Simulation summary

Q: What does r2SCAN+rVV10 give for orthorhombic Zn3TeSe2 (Imm2)?
A: The modulus of elasticity in shear is 28 GPa and the modulus of elasticity in tension is 73 GPa.

Task: estimate the r2SCAN result for BaVC (P4/nmm).
Answer: E_form -0.35 eV atom⁻¹

Q: What does r2SCAN give for Ag2NbO3 (P31m)?
A: The mean atomic volume is 15.0 Å³ per atom.

Task: estimate the r2SCAN+rVV10 result for monoclinic PtCuS2 (P21).
Answer: net spin moment 0.00 Bohr magnetons per atom

Q: What does r2SCAN+rVV10 give for SbBr (P21/m)?
A: The bulk elastic modulus is 17 GPa.

Q: What does r2SCAN give for the (111) surface of ScNi3H (Pm-3m) (no spin)?
A: The E_vac − E_F is 4.36 eV.

Q: What does r2SCAN give for α-manganese molybdate (C2/m)?
A: The D_calc is 4.21 g cm⁻³, the signed distance to the hull of all other phases (positive above) is 23 meV atom⁻¹ and the atomization energy per atom is 5.51 eV atom⁻¹.
Experimentally, it has a density of 4.02 g/cm³ (α).

Q: What does HSE06 give for rhombohedral Sn3In4O12 (R3)?
A: The calculated bandgap energy is 2.56 eV.
In experiments on Sn3In4O12 (R-3), the optical gap is 3.5 eV (rough estimate from transmission spectrum, degenerate n-type sputtered film, optical transmission).